DFT results

In₃SbTe₂ (space group Immm) by RPBE (remark: on (103)) => double layer's capacitance in RPBE 14.4 μF/cm², potential of zero charge in RPBE -0.53 V
Tl2BiTe3 (space group Immm) by RPBE (remark: on (001)) => double layer's capacitance in RPBE 14.9 μF/cm², potential of zero charge in RPBE -0.19 V